DFT results

Q: What does DFT-r2SCAN give for PdCa2Sr [Pnma]?
A: The imaginary dielectric function ε_2 (interband only) at 3 eV is 4.0 and the imaginary dielectric function ε_2 (interband only) at 5 eV is 2.2.

Task: estimate the DFT-r2SCAN result for PdRh8 [I4/mmm].
Answer: imaginary dielectric function ε_2 (interband only) at 0.5 eV 165, imaginary dielectric function ε_2 (interband only) at 0.75 eV 92, imaginary dielectric function ε_2 (interband only) at 1 eV 68, imaginary dielectric function ε_2 (interband only) at 1.25 eV 56, imaginary dielectric function ε_2 (interband only) at 1.5 eV 46 and imaginary dielectric function ε_2 (interband only) at 2 eV 28

Q: What does DFT-r2SCAN give for Sc2HfAs2 [P4/mbm]?
A: The imaginary dielectric function ε_2 (interband only) at 0.5 eV is 44, the imaginary dielectric function ε_2 (interband only) at 0.75 eV is 27, the imaginary dielectric function ε_2 (interband only) at 1 eV is 18, the imaginary dielectric function ε_2 (interband only) at 1.25 eV is 17, the imaginary dielectric function ε_2 (interband only) at 1.5 eV is 16 and the imaginary dielectric function ε_2 (interband only) at 2 eV is 16.

Q: What does DFT-r2SCAN give for AgRh2Ca5 [I4/mcm]?
A: The imaginary dielectric function ε_2 (interband only) at 0.5 eV is 72, the imaginary dielectric function ε_2 (interband only) at 0.75 eV is 48, the imaginary dielectric function ε_2 (interband only) at 1 eV is 31, the imaginary dielectric function ε_2 (interband only) at 1.25 eV is 19, the imaginary dielectric function ε_2 (interband only) at 1.5 eV is 18 and the imaginary dielectric function ε_2 (interband only) at 2 eV is 14.

Task: estimate the r²SCAN+rVV10 result for ScZrSb2 [I41/amd].
Answer: imaginary dielectric function ε_2 (interband only) at 3 eV 15 and imaginary dielectric function ε_2 (interband only) at 5 eV 10

Task: estimate the DFT-r2SCAN result for HfTiW4 [F-43m].
Answer: imaginary dielectric function ε_2 (interband only) at 0.5 eV 13, imaginary dielectric function ε_2 (interband only) at 0.75 eV 17, imaginary dielectric function ε_2 (interband only) at 1 eV 32, imaginary dielectric function ε_2 (interband only) at 1.25 eV 35, imaginary dielectric function ε_2 (interband only) at 1.5 eV 33 and imaginary dielectric function ε_2 (interband only) at 2 eV 35

Q: What does DFT-r2SCAN give for Zn6NbZr2 [P6/mmm]?
A: The imaginary dielectric function ε_2 (interband only) at 0.5 eV is 34, the imaginary dielectric function ε_2 (interband only) at 0.75 eV is 28, the imaginary dielectric function ε_2 (interband only) at 1 eV is 24, the imaginary dielectric function ε_2 (interband only) at 1.25 eV is 21, the imaginary dielectric function ε_2 (interband only) at 1.5 eV is 26 and the imaginary dielectric function ε_2 (interband only) at 2 eV is 19.

Q: What does DFT-r2SCAN give for Al2CoTi [Cmcm]?
A: The imaginary dielectric function ε_2 (interband only) at 0.5 eV is 34, the imaginary dielectric function ε_2 (interband only) at 0.75 eV is 46, the imaginary dielectric function ε_2 (interband only) at 1 eV is 29, the imaginary dielectric function ε_2 (interband only) at 1.25 eV is 24, the imaginary dielectric function ε_2 (interband only) at 1.5 eV is 21 and the imaginary dielectric function ε_2 (interband only) at 2 eV is 18.